Simulation summary

Crystal & Symmetry & Functional & Result \\
\hline
Sc2Rh3In & P-3m1 & r²SCAN & shear modulus μ 73.2 GPa; E-modulus 190 GPa; Poisson's coefficient ν 0.30; ρ 8.67 g cm⁻³; modulus of hydrostatic compression 160 GPa; A$_U$ 0.00 \\
tetragonal Hf$_2$Pd$_3$Pt & P4mm, tetragonal & r²SCAN & number of electrons in occupied 5d states per Hf atom 2.8; DOS-weighted average of E − E$_F$ over occupied Hf 5d states -2.75 eV; number of electrons in occupied 4d states per Pd atom 9.3; DOS-weighted average of E − E$_F$ over occupied Pd 4d states -3.08 eV; number of electrons in occupied 5d states per Pt atom 9.0; DOS-weighted average of E − E$_F$ over occupied Pt 5d states -3.28 eV \\
tetragonal CaSc$_3$Pd$_4$ & P4/mmm, tetragonal & r²SCAN & C11 138 GPa; C12 77.2 GPa; C13 66.8 GPa; C33 158 GPa; C44 33.1 GPa; C66 41.8 GPa \\
CeMnO(AsO4) & C2/c & r2SCAN+U & formation energy -2.4 eV atom⁻¹ \\
triclinic C$_4$H$_4$O$_5$N & P-1, triclinic & r2SCAN+rVV10 & V$_{zz}$(N) -9.89 ×10²¹ V/m²; EFG asymmetry parameter η at the N site 0.36; absolute value of eQV_zz/h at the nitrogen nucleus 4.89 MHz; highest zero-field quadrupole resonance frequency of the N nuclei 4.10 MHz \\
hexagonal Ni$_2$Si & P-62m, hexagonal & r²SCAN & interband part of Im ε(ω) at a photon energy of 0.5 eV 30; interband part of Im ε(ω) at a photon energy of 0.75 eV 38; interband part of Im ε(ω) at a photon energy of 1 eV 41; interband part of Im ε(ω) at a photon energy of 1.25 eV 27; interband part of Im ε(ω) at a photon energy of 1.5 eV 23; interband part of Im ε(ω) at a photon energy of 2 eV 20 \\
MoRuRhIr & Pmmm & r²SCAN & CIELAB lightness L* 87; a* 1; b* value -1; CIELAB chroma 1 \\
Ba6AuN & P-31m & r2SCAN+rVV10 & formation energy -0.4 eV atom⁻¹ \\
orthorhombic MgPdSn$_2$ & Cmcm, orthorhombic & r²SCAN & width of the hyperbolic region 0.00 eV; average interband ε₂ between 800 and 2500 nm 49 \\
monoclinic C$_{10}$H$_8$N$_2$S$_2$ & P2$_1$/c, monoclinic & r2SCAN+rVV10 shifted to the HSE06 gap & n(589 nm) at 47° from c 1.61; refractive index n$_b$ at 589 nm 2.10; refractive index at 589 nm for light polarized at 24° to a 2.37 \\
tetragonal BaBe$_2$AsP & I4mm, tetragonal & r²SCAN & electron effective mass 0.50 m_0 \\
orthorhombic CsCuUSe$_3$ & Cmcm, orthorhombic & r2SCAN+rVV10 & U-projected spin moment magnitude from a calculation with spin-orbit coupling 1.88 μB; total m$_s$ (with SOC) 1.90 μB per formula unit \\
orthorhombic SrCu$_3$Al$_2$ & Cmcm, orthorhombic & r²SCAN & strontium 4d density of states at the Fermi energy per eV per strontium atom 0.66; copper 3d density of states at the Fermi energy per eV per copper atom 0.095; aluminum 3p density of states at the Fermi energy per eV per aluminum atom 0.46 \\
Pd5Au6Zn & Cmmm & r²SCAN & V$_{zz}$(Zn) 1.37 ×10²¹ V/m²; EFG asymmetry parameter η at the Zn site 0.12; absolute value of eQV_zz/h at the zinc nucleus 4.04 MHz; highest zero-field quadrupole resonance frequency of the Zn nuclei 1.21 MHz \\
monoclinic Mg$_2$ScNb$_3$N$_6$ & C2/m, monoclinic & r²SCAN & real part of the dielectric function at 633 nm -0.95; dielectric loss factor ε″ at 633 nm wavelength 2.9 \\
monoclinic K$_3$AlTe$_3$ & P2$_1$/c, monoclinic & r2SCAN+rVV10 & energy separation between the two highest valence bands 0.00 eV \\
orthorhombic NiPtGa & Pnma, orthorhombic & r²SCAN & interband part of Im ε(ω) at a photon energy of 0.5 eV 52; interband part of Im ε(ω) at a photon energy of 0.75 eV 37; interband part of Im ε(ω) at a photon energy of 1 eV 39; interband part of Im ε(ω) at a photon energy of 1.25 eV 39; interband part of Im ε(ω) at a photon energy of 1.5 eV 30; interband part of Im ε(ω) at a photon energy of 2 eV 21 \\
tetragonal MgZr$_2$Ru$_5$B$_2$ & P4/mbm, tetragonal & r²SCAN & 400–700 nm absorption cross section per volume of a sphere in water in the small-particle limit 11 μm²/μm³; 700–1350 nm absorption cross section per volume of a sphere in water in the small-particle limit 5.9 μm²/μm³ \\
monoclinic CaAgPdF$_6$ & C2/c, monoclinic & r²SCAN & number of electrons in occupied 4d states per Ag atom 9.8; silver 4d band centre (filled states only, valence band top at zero) -1.34 eV; number of electrons in occupied 4d states per Pd atom 8.0; palladium 4d band centre (filled states only, valence band top at zero) -3.44 eV; number of electrons in occupied 2p states per F atom 5.7; fluorine 2p band centre (filled states only, valence band top at zero) -4.49 eV \\
tetragonal YbF$_2$ & P4$_2$/mnm, tetragonal & r²SCAN & interband part of Im ε(ω) at a photon energy of 0.5 eV 0.91; interband part of Im ε(ω) at a photon energy of 0.75 eV 0.32; interband part of Im ε(ω) at a photon energy of 1 eV 0.20; interband part of Im ε(ω) at a photon energy of 1.25 eV 0.17; interband part of Im ε(ω) at a photon energy of 1.5 eV 0.17; interband part of Im ε(ω) at a photon energy of 2 eV 0.32 \\
monoclinic C$_{15}$H$_{12}$ClN$_3$O$_5$ & P2$_1$, monoclinic & r2SCAN+rVV10 & energy separation between the two highest valence bands 0.00 eV \\
triclinic C$_6$H$_{12}$CuN$_6$O$_{10}$ & P-1, triclinic & r2SCAN+U+rVV10 & average volume of copper atoms by Bader partitioning 9.0 Å³; average volume of carbon atoms by Bader partitioning 6.1 Å³; average volume of oxygen atoms by Bader partitioning 14.8 Å³; average volume of nitrogen atoms by Bader partitioning 12.7 Å³; average volume of hydrogen atoms by Bader partitioning 3.5 Å³ \\
Ba2CaGa2As4 & C2/m & r2SCAN with spin–orbit coupling & spin-splitting energy ΔE (VB) 0.00 meV; spin-splitting coefficient α$_{VB}$ 0.00 eV Å; magnitude of the conduction-band spin splitting 0.00 meV; k-linear conduction-band spin-splitting coefficient 0.00 eV Å \\
Sr2ZnNpS5 & Cmc21 & r²SCAN & NN Zn–S separation 2.25 angstrom; NN Np–S separation 2.63 angstrom; NN Sr–S separation 2.96 angstrom \\